Compound  Space group  System  Theory  Remark  Isotropic hyperfine interaction with the ²⁹Si nucleus [MHz]  ²⁹Si dipolar hyperfine coupling T (A∥ = a_iso + 2T) [MHz]
diamond cubic Si  Fd-3m  Zn on Si's site next to interstitial H, charge 0, spin 1/2, about C1 symmetry, nucleus: Si with 4 Si at 2.36 to 2.37 Å, 3.76 Å from the atom with the most spin  r2SCAN on HSE06 geometries  probably depends on the cell's size; the isotropic part lacks core polarization  -11.5  -4.00